Task: estimate the GGA-PBEsol result for a (101̄0) slab of Sc₄PdCu₂Ga in R3̄m, no. 166 (6.6 Å thin film).
Answer: mean density of states in a window of roughly ±0.2 eV centred on EF 0.775 states/eV per atom

Task: estimate the SOGGA result for the (001) surface of Au2Pd3Sn2 in C2/m (13.0 Å film).
Answer: mean density of states in a window of roughly ±0.2 eV centred on EF 0.391 states/eV per atom

Task: estimate the GGA-PBEsol result for a (110) film of Sr5MgIn4 (about 9 Å thick, with Hg for the outermost In) (remark: doubtful).
Answer: mean density of states in a window of roughly ±0.2 eV centred on EF 0.746 states/eV per atom

Task: estimate the vdW-DF2 result for Zr₂RhAu₆ in C2/m, no. 12.
Answer: mean density of states in a window of roughly ±0.2 eV centred on EF 0.432 states/eV per atom

Task: estimate the r2SCAN+rVV10 result for Fe₈Ga in I4/mmm, no. 139.
Answer: mean density of states in a window of roughly ±0.2 eV centred on EF 0.544 states/eV per atom, spin polarisation in the vicinity of the Fermi level -44.51 % and highest spin moment of any atom 2.747 μB

Q: What does r²SCAN give for a (110)-cut slab of GdHg (thickness ≈ 13 Å, Mn substituted for the outermost Gd)?
A: The mean density of states in a window of roughly ±0.2 eV centred on EF is 0.638 states/eV per atom, the spin polarisation in the vicinity of the Fermi level is -2.94 % and the highest spin moment of any atom is 7.343 μB.

Q: What does SOGGA give for a (010) slab of Ba₅ZnIn₂ in Pbam, no. 55 (14.1 Å thin film)?
A: The mean density of states in a window of roughly ±0.2 eV centred on EF is 0.882 states/eV per atom.

Task: estimate the r²SCAN result for Ni5Si in P-62m.
Answer: mean density of states in a window of roughly ±0.2 eV centred on EF 1.202 states/eV per atom